DFT (r2SCAN) predicts that an O atom (bonded to 3 In and 1 Ga; 2.30 Å from the defect) at interstitial H (charge -1; as H on metal; nearest metals Ga at 1.6 Å, In at 2.7 Å, Ga at 2.7 Å, Ga at 2.9 Å and Zn at 2.9 Å) in low-density non-crystalline InGaZnO4 (mass density 5.24 g/cm³) (remark: such values missed their lab check; a learned potential made the glass; usually not the lowest form at this charge) has a ¹⁷O quadrupole coupling C_Q (eQV_zz/h) of 4.24 MHz and an EFG asymmetry parameter η of 0.46.

r2SCAN with semicore states gives an O atom (bonded to 3 In and 1 Zn at 2.01 to 2.34 Å) in a-In–Ga–Zn–O with cation ratio In:Ga:Zn = 3:1:2 (melt-quench model no. 7, without defects) (remark: such values missed their lab check; a learned potential made the glass) a ¹⁷O quadrupole coupling C_Q (eQV_zz/h) of 4.29 MHz.

DFT (r2SCAN) predicts that an O atom (bonded to 1 In and 2 Zn at 1.94 to 2.04 Å) in a-In–Ga–Zn–O with cation ratio In:Ga:Zn = 1:1:2 (melt-quench model no. 1, without defects) (remark: such values missed their lab check; a learned potential made the glass; the sign means little, as η is near 1) has a ¹⁷O quadrupole coupling C_Q (eQV_zz/h) of -4.92 MHz and an EFG asymmetry parameter η of 0.91.

LAK on r2SCAN geometries gives an O atom (bonded to 2 In, 1 Ga and 1 Zn at 1.87 to 2.26 Å) in a-In–Ga–Zn–O with cation ratio In:Ga:Zn = 2:1:2 (melt-quench model no. 3, without defects) (remark: such values missed their lab check; a learned potential made the glass) a ¹⁷O quadrupole coupling C_Q (eQV_zz/h) of 2.84 MHz.

LAK on r2SCAN geometries predicts that an O atom (bonded to 1 In, 2 Ga and 1 Zn; 3.44 Å from the defect) at an O vacancy (charge +2; the missing O was bonded to 2 Ga and 1 Zn; nearest metals Zn at 2.0 Å, Ga at 2.2 Å, Ga at 2.3 Å, Ga at 2.5 Å and Ga at 3.3 Å) in amorphous In-Ga-Zn oxide (In:Ga:Zn = 2:1:1) (remark: such values missed their lab check; a learned potential made the glass) has a ¹⁷O quadrupole coupling C_Q (eQV_zz/h) of 1.65 MHz.

HSE06 on r2SCAN geometries predicts that an O atom (bonded to 2 In and 2 Zn; 3.98 Å from the defect) at an O vacancy (charge +2; the missing O was bonded to 4 In; nearest metals In at 2.2 Å, In at 2.5 Å, In at 2.6 Å, In at 2.6 Å and Zn at 2.9 Å) in amorphous InZnO_x (In/Zn = 1/3) (remark: such values missed their lab check; a learned potential made the glass) has a ¹⁷O quadrupole coupling C_Q (eQV_zz/h) of 3.23 MHz.

LAK on r2SCAN geometries predicts that an O atom (bonded to 1 In and 2 Ga at 1.85 to 2.23 Å) in a-In–Ga–Zn–O with cation ratio In:Ga:Zn = 1:3:2 (melt-quench model no. 2, without defects) (remark: such values missed their lab check; a learned potential made the glass) has a ¹⁷O quadrupole coupling C_Q (eQV_zz/h) of 4.50 MHz.

DFT (r2SCAN) gives an O atom (bonded to 2 In and 2 Zn at 1.91 to 2.28 Å) in a-In–Ga–Zn–O with cation ratio In:Ga:Zn = 4:1:1 (melt-quench model no. 4, without defects) (remark: such values missed their lab check; a learned potential made the glass) a ¹⁷O quadrupole coupling C_Q (eQV_zz/h) of 2.04 MHz and an EFG asymmetry parameter η of 0.26.